Sc2AlGaO6 [R3], +1.2% biaxial strain in the (0001) plane / DFT-PBEsol / strain normal to the (0001) plane: -1.015 %
ordered In₀.₅Ga₀.₅As [#156], biaxial ε_∥ = -1.6%, (0001) plane / DFT-r2SCAN / strain normal to the (0001) plane: 0.715 %
β-gallium(II) selenide, biaxial ε_∥ = +1%, (0001) plane / PBE+D3(BJ) / strain normal to the (0001) plane: -0.592 %
ordered W₀.₅Mo₀.₅N [#156], biaxial ε_∥ = -1.5%, (0001) plane / DFT-PBE / strain normal to the (0001) plane: 0.843 %
Ti5Al2C3 [R-3m], -2% biaxial strain in the (0001) plane / DFT-PBE / strain normal to the (0001) plane: 0.929 %
alpha-sodium disulfide, biaxial ε_∥ = -2%, (0001) plane / DFT-PBE / strain normal to the (0001) plane: 0.831 %
TaSiC2 [P63mc], +0.75% biaxial strain in the (0001) plane / DFT-PBEsol / strain normal to the (0001) plane: -0.393 %
TiCd₂GeO₆ [#146], biaxial ε_∥ = +1%, (0001) plane / DFT-PBE / strain normal to the (0001) plane: -0.884 %
titanium arsenide [#194], biaxial ε_∥ = -1%, (0001) plane / DFT-PBE / strain normal to the (0001) plane: 0.932 %
Sn₂S₃O₁₂ [#148], biaxial ε_∥ = -1%, (0001) plane / rev-vdW-DF2 / strain normal to the (0001) plane: 2.791 %
Al₂Sc₂YN₅ [#160], biaxial ε_∥ = -3%, (0001) plane / DFT-PBEsol / strain normal to the (0001) plane: 1.213 %
AsRuO₃ [#160], biaxial ε_∥ = -1.6%, (0001) plane / DFT (LDA) / strain normal to the (0001) plane: 2.679 %
Ni₃Li₂SbO₈ [#166], biaxial ε_∥ = +3%, (0001) plane / DFT-PBEsol / strain normal to the (0001) plane: -2.091 %
GaBS₂ [#187], biaxial ε_∥ = -2.4%, (0001) plane / rev-vdW-DF2 / strain normal to the (0001) plane: 0.773 %
In₄PAsSb₂ [#160], biaxial ε_∥ = -1%, (0001) plane / DFT-PBE / strain normal to the (0001) plane: 0.570 %
AlB₂As₃ [#156], biaxial ε_∥ = +0.8%, (0001) plane / rVV10 / strain normal to the (0001) plane: -0.230 %